Simulation summary

Crystal	Symmetry	Case	Theory	Remark	Ionization potential (IP) [eV]
MnSn2O2Cl2	-	two-dimensional (2D) nanosheet	DFT (PBEsol)	-	4.63
BiSeBr	-	neutral Se vacancy defect (Vac_Se) in a sheet, 36 atoms per supercell	sX-LDA	doubtful	5.92
(11-20)-oriented rhombohedral Cd2Zn3Se5 surface	R3m, No. 160	d_slab = 8.2 Å	HSE06 hybrid DFT	-	6.32
monoclinic Hf3TiS3Se5	Pm, No. 6	two-dimensional (2D) nanosheet, layer count 2	TM	-	5.69
(100)-oriented orthorhombic CaMgGe surface	Pnma, No. 62	d_slab = 11.1 Å	optB86b-vdW	-	2.39
(11-20)-oriented trigonal InAl2P2Sb surface	P3m1, No. 156	d_slab = 8.1 Å	r2SCAN meta-GGA	-	5.12
monoclinic CrPS3Te	C2/m, No. 12	two-dimensional (2D) nanosheet, layer count 2	HSE06 hybrid DFT	-	6.40
Sn2S3Te	-	sheet	r2SCAN meta-GGA	-	6.23
(010)-oriented monoclinic Ag2MnCr2S6 surface	C2/m, No. 12	d_slab = 5.1 Å	r²SCAN+rVV10	doubtful: the run may have ended in a false, metastable or unconverged electronic or spin state	5.35
(11-20)-oriented CuPt-ordered Ga2PAs surface	R3m, No. 160	d_slab = 3.9 Å	DFT (PBEsol)	-	5.40
(010)-oriented orthorhombic CuPS surface	Pnma, No. 62	d_slab = 7.1 Å	r²SCAN+rVV10	-	5.35
(110)-oriented monoclinic Pb6S5 surface	C2/m, No. 12	d_slab = 5.9 Å	r2SCAN meta-GGA	-	3.04